DFT results

Within HSE, the (10-10) surface of Mn5Rh intermetallic (space group No. 189) (15.1 Å slab) is found to have an E_vac − EF of 4.44 eV.
Within GGA-PBEsol, the (101) surface of ZrNb4Mn5 intermetallic (space group No. 123) (9.0 Å slab) is found to have an E_vac − EF of 3.93 eV.
Within GGA-PBEsol, a (110)-oriented CsCl-type USb surface (10.4 Å slab) is found to have an E_vac − EF of 3.91 eV.
Within r2SCAN+SOC, the (10-10) surface of ScAuIn (space group P-62m) (11.0 Å film) is found to have an E_vac − EF of 4.50 eV.
The (001) surface of titanium tantalum boride TiTaB3 (space group No. 63) (7.7 Å slab) was studied in r²SCAN, where its E_vac − EF equals 4.27 eV.
Within HSE, the (11-20) surface of Sr2IrZn (space group R3m) (15.1 Å film) is found to have an E_vac − EF of 2.83 eV.
A film with its surfaces parallel to the (10-10) planes of calcium gold antimonide Ca6AuSb2 (~14 Å thick, indexed on the ordered crystal's axes, outermost Ca replaced by Sr) was studied in GGA-PBEsol, where its E_vac − EF equals 2.41 eV.
Within r2SCAN+SOC, the (100) surface of RhCu5 intermetallic (space group No. 65) (5.5 Å slab) is found to have an E_vac − EF of 4.83 eV.
Within r²SCAN, the (100) surface of barium gold zinc silicide BaAuZn2Si (space group No. 107) (4.4 Å slab) is found to have an E_vac − EF of 2.98 eV.
A film with its surfaces parallel to the (100) planes of Au3CuIn intermetallic (approximately 8 Å thick, indexed in the unit cell of the ordered structure) was studied in GGA-PBEsol, where its E_vac − EF equals 4.63 eV.
Within r2SCAN+D3(BJ)-ATM, the (110) surface of rhodium zinc germanide Rh2ZnGe (space group No. 225) (6.3 Å slab) is found to have an E_vac − EF of 4.77 eV.
The (110) surface of BaCa2Mg (space group P4/mmm) (8.3 Å film) was studied in MS-PBEl, where its E_vac − EF equals 2.37 eV.
Within HSE, a (100)-oriented La5SiTe4 surface (space group No. 87) (10.0 Å slab) is found to have an E_vac − EF of 2.71 eV.
Within rev-vdW-DF2, a film with its surfaces parallel to the (110) planes of RuPdGa2 intermetallic (thickness ≈ 9 Å) is found to have an E_vac − EF of 5.00 eV.
The (11-20) surface of HfTi2MoN4 (space group P-3m1) (4.4 Å film) was studied in HISS, where its E_vac − EF equals 3.27 eV.
The (010) surface of Ti6CoCu5 intermetallic (space group No. 35) (6.5 Å slab) was studied in GGA-PBEsol, where its E_vac − EF equals 4.26 eV.
A film with its surfaces parallel to the (10-11) planes of Mg8Ag6Sn intermetallic (~13 Å thick, indexed on the ordered crystal's axes, outermost Ag replaced by Li) was studied in r²SCAN, where its E_vac − EF equals 3.54 eV.
P substituting for S (site 1 of 3) in a sheet of In2Ga2S3Te3 (1 in 6) was studied in GGA-PBEsol (remark: doubtful), where its E_vac − EF equals 5.54 eV.
Within GGA-PBEsol, the (10-10) surface of FeCo5 intermetallic (space group No. 189) (14.8 Å slab) is found to have an E_vac − EF of 4.53 eV.
Within r²SCAN, the (0001) surface of zirconium nitride Zr3N2 (space group No. 167) (10.4 Å slab) is found to have an E_vac − EF of 4.51 eV.
Within GGA-PBEsol, a film with its surfaces parallel to the (10-10) planes of titanium bismuth phosphide Ti6Bi2P (approximately 12 Å thick, indexed in the unit cell of the ordered structure) is found to have an E_vac − EF of 4.01 eV.
a (010)-oriented La6GeSe5 surface (space group No. 12) (6.4 Å slab) was studied in HSE (remark: doubtful), where its E_vac − EF equals 2.33 eV.
The (110) surface of ScHfIrPd (space group F-43m) (6.9 Å film) was studied in HISS+SOC, where its E_vac − EF equals 4.00 eV.
The (101) surface of Sc3Cu2 (space group P4/mmm) (12.6 Å film) was studied in r2SCAN+D3(BJ)-ATM, where its E_vac − EF equals 3.64 eV.
The (100) surface of Cu2InSn (space group Pmmn) (8.1 Å film) was studied in LDA, where its E_vac − EF equals 4.70 eV.
A sheet of Hf2TaS4Se2 (space group C2/m) (2 layers) was studied in rVV10, where its E_vac − EF equals 5.29 eV.
The (001) surface of KGa (space group Pnma) (12.7 Å film) was studied in r²SCAN, where its E_vac − EF equals 2.36 eV.
Within r2SCAN+SOC, the (110) surface of Hf2RuZn intermetallic (space group No. 123) (11.4 Å slab) is found to have an E_vac − EF of 4.33 eV.
A film with its surfaces parallel to the (001) planes of magnesium tantalum germanide MgTaGe (~14 Å thick, indexed on the ordered crystal's axes, outermost Mg replaced by In) was studied in r²SCAN, where its E_vac − EF equals 4.55 eV.
Within r2SCAN+D3(BJ), a neutral phosphorus monovacancy (V_P) in a sheet of SiP (64-site supercell) is found to have an E_vac − EF of 5.31 eV.
A (11-20) film of VGaO2 (about 8 Å thick (on the ordered crystal's own axes)) was studied in r²SCAN, where its E_vac − EF equals 3.93 eV.
Within SCAN+rVV10, a (100)-oriented C49 ZrSi2 surface (7.3 Å slab) is found to have an E_vac − EF of 4.56 eV. Experimentally, ZrSi2 (Cmcm) has a work function of 3.95 eV.